crystal & space group & case & functional & workfunction [eV] \\
\hline
tetragonal SnAg2Y2 (100) & P4/mbm & 15.2 Å thick film & HSE06 hybrid DFT & 3.09 \\